Computed values

Formula & Space group & Case & Functional & Remark & Result \\
\hline
cubic gallium(III) arsenide & - & palladium-for-gallium substitution, lowest formation energy configuration for each q & DD-r²SCAN & the spin is unsure & trace of the relaxation volume tensor for q = -1, E_F at the VBM 0.4 Å3; defect relaxation volume in charge state -1 at E_F = E_CBM -17.9 Å3; minimum dE_f/dε over defect orientations for biaxial tensile strain in the (001) plane, q = -1, E_F at the VBM -40 meV/%; biaxial strain coefficient of the defect formation energy ((001) plane, tensile positive), highest value over all orientations, charge state -1, Fermi energy at the valence-band edge 17 meV/%; strain derivative of the defect formation energy for uniaxial stress along [110] (tensile strain positive), charge state -1, E_F at the VBM, minimum over defect orientations -61 meV/%; upper limit over orientations of the formation energy vs. tensile strain slope, uniaxial stress along [110], charge -1, Fermi energy at the valence band edge 21 meV/% \\
α-aluminium oxide & R-3c, rhombohedral & complex formed by a vacant aluminum site and a chlorine-for-oxygen substitution, lowest formation energy configuration for each q & DD-r²SCAN & not checked against measurements & trace of the relaxation volume tensor for q = -2, E_F at the VBM 11.1 Å3; defect relaxation volume in charge state -2 at E_F = E_CBM -5.0 Å3; dΔE_f/dε for (001) in-plane biaxial strain (positive in tension), q = -2, ε_F = 0 at the VBM -436 meV/%; strain derivative of the defect formation energy for uniaxial stress along [100] (tensile strain positive), charge state -2, E_F at the VBM, minimum over defect orientations -196 meV/%; upper limit over orientations of the formation energy vs. tensile strain slope, uniaxial stress along [100], charge -2, Fermi energy at the valence band edge -73 meV/% \\
4H-silicon carbide & P6_3mc, hexagonal & complex formed by interstitial hydrogen and a nitrogen-for-carbon substitution, lowest formation energy configuration for each q & HSE06 & not checked against measurements & V_rel (q = 0) -0.2 Å3; strain derivative of the formation energy in charge state 0 under tensile biaxial strain in the (001) plane 29 meV/%; rate of change of the formation energy with uniaxial-stress tensile strain along [100], q = 0, lowest value over orientations 1 meV/%; dE_f/dε for uniaxial stress ∥ [100] (ε > 0 in tension, q = 0, max. over orientations) 33 meV/% \\
monoclinic HfO2 & P21/c & Sr on Hf's site next to Ta on Hf's site, in its lowest form at each charge & HSE06 & not checked against measurements & trace of the relaxation volume tensor for q = -2, E_F at the VBM 11.8 Å3; defect relaxation volume in charge state -2 at E_F = E_CBM 11.6 Å3 \\